DFT results

r2SCAN+rVV10 run on rhombohedral HfTe [R3̄m] finished: theoretical density = 9.32 g/cm³, cohesive energy per atom = 5.02 eV per atom, D(EF) = 0.84 per eV per atom
HSE06, as a correction to r2SCAN+rVV10 run on monoclinic Ge₂As₂S₆ClF [Cm], (010) slab finished: HSE06 E_vac − E_VBM at the most stable surface = 6.25 eV, EA (HSE06) = 3.33 eV
HSE06 run on orthorhombic Mg₃B₂N₄ [Ccce] finished: calculated lowest direct bandgap = 3.31 eV, theoretical density = 1.84 g/cm³, formation energy ΔEcp relative to the most competing phases = 179 meV per atom
r2SCAN run on rhombohedral Cu₃AsTe₃Se [R3m] finished: bulk modulus K = 59 GPa
HSE06 run on trigonal Hf₃SnS₈ [P3̄m1] finished: calculated lowest direct bandgap = 0.60 eV, calculated Eg (with SOC) = 0.59 eV
r2SCAN+rVV10 run on rhombohedral CsAc₃Sb₂Te₂ [R3̄m], (011̄8) slab finished: E_surf = 0.49 J m-2
r2SCAN run on tetragonal BaRh₂Ge₂ [I4/mmm] finished: bulk modulus K = 71 GPa
r2SCAN run on rhombohedral Ir₂Nb₉N₈ [R3m], (0001) slab, slab: large finished: F adsorption energy (r2SCAN) = 0.13 eV
py-sc-fermi, on r2SCAN's energies with HSE06's band edges run on orthorhombic Mg₃ZnO₄ [Cmmm], put: acceptor, on: cation, density: 19, kelvin: 700, level: hse06-edges finished: log10 valence-band hole density (cm⁻³, T = 700 K) = 14.3, EF − E_VBM (T = 700 K) = 1.04 eV
r2SCAN run on tetragonal PdIr₂O₆ [P4₂/mnm], (112) slab finished: E_surf = 1.66 J m-2
r2SCAN run on MgCu3 [R3m], (02-21) surface finished: E_surf = 1.45 J m-2
r2SCAN run on tetragonal Ti₂TaSi₂ [P4/mbm] finished: E_f = -0.79 eV per atom